Calculated properties

Formula; Space group; Functional; Remark; Magnetic moment [μB/atom]
intermetallic SrEu3Mg4; P4/mmm; DFT (PBEsol); -; 2.69
potassium chromium fluoride (KCr2F7); Cmmm; DFT (PBEsol); not the ground state; 0.60
CeRuAsO; P4/nmm; DFT (PBEsol); -; 0.16
cobalt manganese niobium oxide (CoMn2NbO6); P1; HSE06 hybrid DFT; -; 0.20